Calculated properties

organosilicate glass (SiCOH) with one methyl group to each Si (modelled as Si22C22O33H66), one CO2 molecule, at one cell's bottleneck, centred 1.13 Å from the nearest atom of the undisturbed glass, closest contact O to H 2.30 Å by r2SCAN+rVV10 (remark: not checked against measurements; the glass is a bond-switching model) => activation energy for permeation, from the gas phase to the top of the easiest path through the glass 0.37 eV, Ea for diffusion (highest transition state on the easiest route through the glass vs. the most stable site) 0.72 eV, change in the permeation barrier due to zero-point motion 0.03 eV
low-density amorphous SiO2 network, one He atom by r2SCAN+rVV10 (remark: not checked against measurements; the glass is a bond-switching model; in some cells what the saddle joins is unconfirmed, or the top is approximate, as no saddle converged) => overall permeation barrier along the optimal minimum-energy path (MEP) through the glass, referenced to the isolated gas species (5-cell median) -0.01 eV, ZPE-corrected permeation barrier (highest point on the lowest-barrier path through the glass, relative to the free gas, median of 5 cells) 0.00 eV, activation energy for diffusion, from the most stable site to the top of the easiest path through the glass (median of 5 cells) 0.03 eV, activation energy for diffusion with ZPE correction (peak of the most favourable route through the glass, measured from the lowest-energy site, median across 5 cells) 0.03 eV
low-k organosilicate glass (SiCOH) with a 1:3 CH3:Si ratio (Si30C10O55H30 supercell), one Xe atom, at the bottleneck in one periodic cell, closest contact 2.86 Å between Xe of the gas and H of the glass, opening centred 1.46 Å from the nearest atom of the undisturbed structure by rev-vdW-DF2 on r2SCAN+rVV10 geometries (remark: not checked against measurements; the glass is a bond-switching model) => activation energy for permeation, from the gas phase to the top of the easiest path through the glass 1.01 eV, Ea for diffusion (highest transition state on the easiest route through the glass vs. the most stable site) 1.35 eV
glassy Al2SiO5, one H2 molecule, diffusion bottleneck of a single cell, in an Al4Si4O8 ring, centered 1.62 Å from the closest atom of the guest-free glass, closest contact d(H–O) = 1.94 Å by r2SCAN+rVV10 (remark: not checked against measurements; a learned potential made the glass) => activation energy for permeation, from the gas phase to the top of the easiest path through the glass 1.28 eV, Ea for diffusion (highest transition state on the easiest route through the glass vs. the most stable site) 1.41 eV, change in the permeation barrier due to zero-point motion 0.16 eV
amorphous C96H54 (a-C:H, [H] = 36 at.%), one He atom by r2SCAN on r2SCAN+rVV10 geometries (remark: not checked against measurements; the glass is a bond-switching model) => overall permeation barrier along the optimal minimum-energy path (MEP) through the glass, referenced to the isolated gas species (5-cell median) 0.52 eV, activation energy for diffusion, from the most stable site to the top of the easiest path through the glass (median of 5 cells) 0.50 eV
organosilicate glass (SiCOH) with CH2 as a quarter of its bridges (modelled as Si32C16O48H32), one Kr atom, at one cell's bottleneck, in a ring of 12 Si, 3 C and 9 O atoms, centred 1.58 Å from the nearest atom of the undisturbed glass, closest contact Kr to H 2.45 Å by r2SCAN+rVV10 (remark: not checked against measurements; the glass is a bond-switching model) => activation energy for permeation, from the gas phase to the top of the easiest path through the glass 0.49 eV, Ea for diffusion (highest transition state on the easiest route through the glass vs. the most stable site) 0.78 eV, change in the permeation barrier due to zero-point motion 0.01 eV
amorphous SiOCN containing 11 atomic percent hydrogen (modeled as Si40O40N18C10H14), one CO molecule, diffusion bottleneck of a single cell, in an Si7N2O5 ring, centered 1.76 Å from the closest atom of the guest-free glass, closest contact d(C–O) = 2.35 Å by r2SCAN on r2SCAN+rVV10 geometries (remark: not checked against measurements; the glass is a bond-switching model; for the intact gas, which may also react with the glass) => activation energy for permeation, from the gas phase to the top of the easiest path through the glass 2.18 eV, Ea for diffusion (highest transition state on the easiest route through the glass vs. the most stable site) 2.33 eV
Si36O75H6 model of amorphous SiO2 with a 1:6 OH-to-Si ratio, one CO2 molecule, at the bottleneck of one simulation cell, within a ring of 9 Si and 9 O, centered 1.22 Å from the nearest atom of the unperturbed glass, shortest contact C···O 2.44 Å by rev-vdW-DF2 on r2SCAN+rVV10 geometries (remark: not checked against measurements; the glass is a bond-switching model; a lower path may be missing) => activation energy for permeation, from the gas phase to the top of the easiest path through the glass 1.33 eV, Ea for diffusion (highest transition state on the easiest route through the glass vs. the most stable site) 1.71 eV
hydrogenated amorphous silicon carbonitride (SiCN:H) with 39% H (modelled as Si36N22C28H54), one CH4 molecule, at one cell's bottleneck, in a ring of 12 Si, 5 C and 7 N atoms, centred 1.4 Å from the nearest atom of the undisturbed glass, closest contact H to H 1.85 Å by r2SCAN+rVV10 (remark: not checked against measurements; the glass is a bond-switching model) => activation energy for permeation, from the gas phase to the top of the easiest path through the glass 1.80 eV, Ea for diffusion (highest transition state on the easiest route through the glass vs. the most stable site) 2.16 eV, change in the permeation barrier due to zero-point motion 0.15 eV
hydrogenated amorphous silicon carbon nitride (SiCN:H) with 21 at.% H (model composition Si46N32C26H28), one triplet O2 molecule, at the limiting constriction of one cell, ringed by 9 Si, 4 C and 5 N atoms, centre 1.37 Å from the nearest atom of the unperturbed matrix, nearest contact O–H at 1.74 Å by r2SCAN on r2SCAN+rVV10 geometries (remark: not checked against measurements; the glass is a bond-switching model; the search can miss sites where the gas takes an electron or reacts; for the intact gas, which may also react with the glass; another electronic state may be lower) => activation energy for permeation, from the gas phase to the top of the easiest path through the glass 2.06 eV, Ea for diffusion (highest transition state on the easiest route through the glass vs. the most stable site) 1.85 eV
glassy Si3N4, one Kr atom, at the bottleneck of one cell, in a ring of 5 Si and 5 N atoms, centered 1.85 Å from the nearest atom of the unperturbed glass, shortest contact Kr–Si 2.23 Å by r2SCAN on r2SCAN+rVV10 geometries (remark: not checked against measurements; a learned potential made the glass; bonds of the glass change; a lower path may be missing) => activation energy for permeation, from the gas phase to the top of the easiest path through the glass 10.97 eV, Ea for diffusion (highest transition state on the easiest route through the glass vs. the most stable site) 6.98 eV
H-free amorphous silicon oxycarbide with 9 at.% C (Si42C10O64 model), one H2O molecule, at the bottleneck of one simulation cell, within a ring of 7 Si and 7 O, centered 2.28 Å from the nearest atom of the unperturbed glass, shortest contact H···O 1.88 Å by r2SCAN+rVV10 (remark: not checked against measurements; the glass is a bond-switching model; for the intact gas, which may also react with the glass) => activation energy for permeation, from the gas phase to the top of the easiest path through the glass 0.08 eV, Ea for diffusion (highest transition state on the easiest route through the glass vs. the most stable site) 1.00 eV, change in the permeation barrier due to zero-point motion 0.11 eV
Si32P4O74 supercell representing PSG with Si/P = 8, one Ne atom, diffusion bottleneck of a single cell, in an Si9P1O10 ring, centered 2.21 Å from the closest atom of the guest-free glass, closest contact d(Ne–O) = 2.49 Å by r2SCAN+rVV10 (remark: not checked against measurements; the glass is a bond-switching model) => activation energy for permeation, from the gas phase to the top of the easiest path through the glass 0.25 eV, Ea for diffusion (highest transition state on the easiest route through the glass vs. the most stable site) 0.40 eV, change in the permeation barrier due to zero-point motion 0.03 eV
amorphous SiBCN containing 8 atomic percent hydrogen (modeled as Si28B24N54C8H10), one H2 molecule, diffusion bottleneck of a single cell, in an Si4B3N7 ring, centered 1.89 Å from the closest atom of the guest-free glass, closest contact d(H–N) = 1.93 Å by r2SCAN on r2SCAN+rVV10 geometries (remark: not checked against measurements; the glass is a bond-switching model; for the intact gas, which may also react with the glass) => activation energy for permeation, from the gas phase to the top of the easiest path through the glass 1.33 eV, Ea for diffusion (highest transition state on the easiest route through the glass vs. the most stable site) 1.39 eV
BPSG with an atomic ratio B:P:Si = 3:2:14 (modeled as Si28B6P4O75), one H2 molecule, one cell's bottleneck, ring composition 5 Si, 3 B, 2 P, 10 O, center 1.93 Å from the nearest unperturbed host atom, shortest guest–host distance 2.23 Å (H–O) by r2SCAN+rVV10 (remark: not checked against measurements; the glass is a bond-switching model) => activation energy for permeation, from the gas phase to the top of the easiest path through the glass 0.38 eV, Ea for diffusion (highest transition state on the easiest route through the glass vs. the most stable site) 0.54 eV, change in the permeation barrier due to zero-point motion 0.15 eV
a-SiC:H (42 at.% H, Si40C44H60), one CH4 molecule, at the limiting constriction of one model cell, a ring with 9 Si and 9 C, centered 1.53 Å from the closest atom of the gas-free glass, tightest contact H–H at 1.67 Å by rev-vdW-DF2 on r2SCAN+rVV10 geometries (remark: not checked against measurements; the glass is a bond-switching model) => activation energy for permeation, from the gas phase to the top of the easiest path through the glass 2.54 eV, Ea for diffusion (highest transition state on the easiest route through the glass vs. the most stable site) 2.93 eV
porous organosilicate glass (SiCOH) with a CH3:Si ratio of 2:3 (Si27C18O45H54 model), one Ne atom by PBE0-D3(BJ) on r2SCAN+rVV10 geometries (remark: not checked against measurements; the glass is a bond-switching model; in some cells what the saddle joins is unconfirmed, or a lower path may be missing, or the top is approximate, as no saddle converged) => overall permeation barrier along the optimal minimum-energy path (MEP) through the glass, referenced to the isolated gas species (5-cell median) -0.04 eV, activation energy for diffusion, from the most stable site to the top of the easiest path through the glass (median of 5 cells) 0.02 eV
sp²-bonded amorphous BN, one NH3 molecule, at the bottleneck of one simulation cell, within a ring of 9 B and 9 N, centered 2.48 Å from the nearest atom of the unperturbed glass, shortest contact H···N 1.96 Å by r2SCAN on r2SCAN+rVV10 geometries (remark: not checked against measurements; the glass is a bond-switching model; for the intact gas, which may also react with the glass; the barrier is only a lower bound for its path; one of the path's saddles is unconfirmed, so the barrier may be too low; a lower path may be missing) => activation energy for permeation, from the gas phase to the top of the easiest path through the glass 0.76 eV
glassy HfO2, one H2 molecule, at the bottleneck of one simulation cell, within a ring of 4 Hf and 4 O, centered 1.28 Å from the nearest atom of the unperturbed glass, shortest contact H···O 1.48 Å by PBE0-D3(BJ) on r2SCAN+rVV10 geometries (remark: not checked against measurements; a learned potential made the glass; bonds of the glass change; for the intact gas, which may also react with the glass) => activation energy for permeation, from the gas phase to the top of the easiest path through the glass 2.35 eV, Ea for diffusion (highest transition state on the easiest route through the glass vs. the most stable site) 2.04 eV
glassy Si2N2O, one N2 molecule by rev-vdW-DF2 on r2SCAN+rVV10 geometries (remark: not checked against measurements; a learned potential made the glass; for the intact gas, which may also react with the glass) => overall permeation barrier along the optimal minimum-energy path (MEP) through the glass, referenced to the isolated gas species (5-cell median) 4.25 eV, activation energy for diffusion, from the most stable site to the top of the easiest path through the glass (median of 5 cells) 3.60 eV
glassy TiSi2O6, one H2 molecule by r2SCAN+rVV10 (remark: not checked against measurements; a learned potential made the glass) => overall permeation barrier along the optimal minimum-energy path (MEP) through the glass, referenced to the isolated gas species (5-cell median) 0.34 eV, ZPE-corrected permeation barrier (highest point on the lowest-barrier path through the glass, relative to the free gas, median of 5 cells) 0.46 eV
amorphous SiN:H containing 20 at.% hydrogen (modeled as Si44N62H26), one CO molecule by rev-vdW-DF2 on r2SCAN+rVV10 geometries (remark: not checked against measurements; the glass is a bond-switching model; for the intact gas, which may also react with the glass; in some cells what the saddle joins is unconfirmed, or the gas reacts beyond the saddle) => overall permeation barrier along the optimal minimum-energy path (MEP) through the glass, referenced to the isolated gas species (5-cell median) 2.52 eV, activation energy for diffusion, from the most stable site to the top of the easiest path through the glass (median of 5 cells) 2.10 eV
x = 1.75 composition of a-SiOₓ modeled by Si40O70, one H2 molecule, at the bottleneck of one simulation cell, within a ring of 8 Si and 7 O, centered 2.58 Å from the nearest atom of the unperturbed glass, shortest contact H···O 2.63 Å by rev-vdW-DF2 on r2SCAN+rVV10 geometries (remark: not checked against measurements; the glass is a bond-switching model) => activation energy for permeation, from the gas phase to the top of the easiest path through the glass 0.14 eV, Ea for diffusion (highest transition state on the easiest route through the glass vs. the most stable site) 0.28 eV
F-doped silicon oxide (SiOF) with 7 at.% F (amorphous Si36F8O68 model), one Xe atom, at the bottleneck in one periodic cell, closest contact 3.02 Å between Xe of the gas and O of the glass, opening centred 2.28 Å from the nearest atom of the undisturbed structure by PBE0-D3(BJ) on r2SCAN+rVV10 geometries (remark: not checked against measurements; the glass is a bond-switching model) => activation energy for permeation, from the gas phase to the top of the easiest path through the glass 0.83 eV, Ea for diffusion (highest transition state on the easiest route through the glass vs. the most stable site) 1.26 eV
glassy Nb2O5, one H2 molecule, at the bottleneck of one simulation cell, within a ring of 6 Nb and 6 O, centered 2.01 Å from the nearest atom of the unperturbed glass, shortest contact H···O 2.27 Å by r2SCAN on r2SCAN+rVV10 geometries (remark: not checked against measurements; a learned potential made the glass; bonds of the glass change) => activation energy for permeation, from the gas phase to the top of the easiest path through the glass 0.29 eV, Ea for diffusion (highest transition state on the easiest route through the glass vs. the most stable site) 0.39 eV